r2SCAN run on hexagonal Ti3Si (space group P6_3/mmc, no. 194) finished: root-mean-square Fermi velocity = 2.37 10⁵ m/s, plasma frequency along a = 2.51 eV, plasma frequency along b = 2.51 eV, plasma frequency along c = 3.38 eV
r2SCAN run on rhombohedral Ir2Ge3 (space group R-3c, no. 167) finished: root-mean-square Fermi velocity = 3.33 10⁵ m/s, plasma frequency along a = 3.64 eV, plasma frequency along b = 3.64 eV, plasma frequency along c = 2.66 eV